DFT results

According to HSE06, C on O's site next to Y on Hf's site in HfO2 [Pca21] (charge 0, spin 1/2, on the O site with 4 Hf at a mean 2.18 Å, about C1 symmetry, nucleus: Y with 7 O at 2.16 to 3.00 Å and 1 C at 2.59 Å, part of the defect, 2.59 Å from the atom with the most spin) (remark: the electron may be partly the host's own; the isotropic part lacks core polarization) has an A_iso(⁸⁹Y) of -10.6 MHz and an axial component b of the ⁸⁹Y hyperfine tensor (where A∥ = a + 2b) of -2.87 MHz.
According to DD-PBE0 on HSE06 geometries, the (Hᵢ–Ca_Y) defect complex in cubic Y₂O₃ (charge -1, spin 1/2, on the Y site with 6 O at a mean 2.28 Å, about C1 symmetry, nucleus: Y with 6 O at 2.24 to 2.33 Å and 1 H at 2.32 Å, 2.32 Å from the atom with the most spin) (remark: this charge is never the stable one; the isotropic part lacks core polarization) has an A_iso(⁸⁹Y) of 9.75 MHz and an axial component b of the ⁸⁹Y hyperfine tensor (where A∥ = a + 2b) of -0.36 MHz.
At the HSE06 level, C on Al's site next to Y on Al's site in alpha-Al2O3 [R-3c] (charge +2, spin 1/2, about C1 symmetry, nucleus: Y with 6 O at 2.02 to 2.38 Å, part of the defect, 4.23 Å from the atom with the most spin) (remark: the isotropic part lacks core polarization) shows an A_iso(⁸⁹Y) of -3.51 MHz and an axial component b of the ⁸⁹Y hyperfine tensor (where A∥ = a + 2b) of -0.84 MHz.